Simulation summary

## TaTiMoRh in #99
PET-OMat-S (machine-learned potential) results
heat of formation: -0.44 eV atom⁻¹